Computed values

r²SCAN predicts that MgO (space group Fm-3m) (in shear on (110) along [001], other stresses relaxed) has a lowest phonon frequency at 21% shear strain (small-supercell wavevectors, translational modes excluded, negative if imaginary) of 5.95 THz and a lowest phonon frequency at 28% shear strain (small-supercell wavevectors, translational modes excluded, negative if imaginary) of 3.91 THz.
r²SCAN gives lanthanum oxide (La2O3) (space group P-3m1) (A-type structure, in tension along [0001], other stresses relaxed) a min. phonon freq. (15% tensile strain, small-supercell q-points, excl. Γ acoustic modes, imaginary if < 0) of 1.38 THz.
r²SCAN gives HfO2 (space group P21/c) (baddeleyite structure, axes a < b < c, β = 100°, in biaxial tension in (010), equal strains in the plane, free along its normal) a frequency of the softest non-translational phonon mode in a small supercell under 4% biaxial strain (negative values denote imaginary modes) of 2.39 THz.
r²SCAN gives carbon (C) (space group Fd-3m) (in hydrostatic tension) a min. phonon freq. (14% avg. linear strain, small-supercell q-points, excl. Γ acoustic modes, imaginary if < 0) of 13.37 THz.
r²SCAN gives tantalum (Ta) (space group Im-3m) (in compression along [111], other stresses relaxed) a minimum phonon frequency over q-points commensurate with a small supercell at a compressive strain of 8% (excluding acoustic modes at Γ, imaginary given as negative) of 0.51 THz.
r²SCAN gives WSi2 (space group I4/mmm) (C11b structure, in shear on (011) along [100], other stresses relaxed) a lowest phonon frequency at 10.5% shear strain (small-supercell wavevectors, translational modes excluded, negative if imaginary) of 3.51 THz and a lowest phonon frequency at 14% shear strain (small-supercell wavevectors, translational modes excluded, negative if imaginary) of 2.64 THz.
r²SCAN predicts that ruthenium aluminide (RuAl) (space group Pm-3m) (in hydrostatic tension) (remark: run without spin, though a magnetic state lies lower at the highest stress; past the first instability in r2SCAN) has a min. phonon freq. (12% avg. linear strain, small-supercell q-points, excl. Γ acoustic modes, imaginary if < 0) of -0.59 THz.
r²SCAN predicts that CoSi2 (space group Fm-3m) (fluorite-type structure, in biaxial tension in (111), equal strains in the plane, free along its normal) has a frequency of the softest non-translational phonon mode in a small supercell under 4% biaxial strain (negative values denote imaginary modes) of 2.17 THz.
r²SCAN gives SiO2 (space group P3121) (α-quartz structure, in tension along [2-1-13], other stresses relaxed) (remark: the indices depend on the axes' setting, which may be turned 180° about c from the usual one) a lowest phonon frequency (of the zone-centre optical modes, negative if imaginary, at 30% tensile strain) of 4.32 THz.
r²SCAN gives copper (Cu) (space group Fm-3m) (in hydrostatic tension) a min. phonon freq. (12% avg. linear strain, small-supercell q-points, excl. Γ acoustic modes, imaginary if < 0) of 1.34 THz.
r²SCAN predicts that calcium fluoride (CaF2) (space group Fm-3m) (fluorite-type structure, in shear on (001) along [100], other stresses relaxed) (remark: past the first instability in r2SCAN) has a lowest phonon frequency at 24.5% shear strain (small-supercell wavevectors, translational modes excluded, negative if imaginary) of -1.98 THz, a lowest phonon frequency at 28% shear strain (small-supercell wavevectors, translational modes excluded, negative if imaginary) of -2.71 THz, a lowest phonon frequency at 31.5% shear strain (small-supercell wavevectors, translational modes excluded, negative if imaginary) of -3.31 THz and a lowest phonon frequency at 35% shear strain (small-supercell wavevectors, translational modes excluded, negative if imaginary) of -3.92 THz.